compound	space group	method	remark	formation energy [eV/atom]
tetragonal CuGaO2	P4mm, No. 99	SevenNet-l3i5 (machine-learned potential)	doubtful: it includes the strain energy of another functional's geometry	-0.78